DFT results

With hybrid DFT (HSE06), we obtain for Sb_{Sn} in ordered Sn0.25Ge0.75O2 (#71) (remark: further charges may be stable) a transition level above valence band (+1/0) of 3.28 eV and a transition level below conduction band (+1/0) of 0.02 eV.
With DFT (r2SCAN), we obtain for a (010) slab of B4 Tb1 V1 (#55) (terminated by 2 B over Tb) an outer atoms move out from slab middle (B) of -0.14 Å.
With DFT (r2SCAN), we obtain for the Vac_{Mg}-Vac_{Mg} associate in magnesium oxide a transition level above valence band (-2/-3) of 1.28 eV.
With DFT (r2SCAN), we obtain for interstitial beryllium (Be_{i}) diffusion in zinc-blende boron nitride (#216) (+2 charge state) a migration barrier (in all three dimensions) of 1.92 eV.
With hybrid DFT (HSE06), we obtain for the Zr_{Ga}-S_{O} associate in beta-gallium oxide (#12) (remark: S_O–Zr_Ga(+5) may not be converged; the host may rearrange around S_O–Zr_Ga(+5); shallow levels aren't counted) a highest stable charge of 5 e.
Calculations on Dy on Pt's site in ZnPtF6 (R-3) with hybrid DFT (HSE06) (remark: further charges may be stable; 4f levels left out) yield a transition level above valence band (0/-1) of 0.68 eV and a transition level below conduction band (0/-1) of 3.69 eV.
With r2SCAN with HSE06 band edges, we obtain for Si on N's site in Ba5Si2N6 (P212121) (site 4a at 0.14 0.56 0.56) (remark: further charges may be stable) a transition level above valence band (+3/+2) of 0.71 eV, a transition level below conduction band (+3/+2) of 1.76 eV, a transition level above valence band (+2/+1) of 1.11 eV, a transition level below conduction band (+2/+1) of 1.36 eV, a transition level above valence band (+1/-1) of 1.52 eV and a transition level below conduction band (+1/-1) of 0.95 eV.
Calculations on a (100) slab of B2 Fe1 Rh5 Sc2 (#127) (terminated by a half layer of Sc over Rh) with DFT (r2SCAN) yield a work function of 3.93 eV.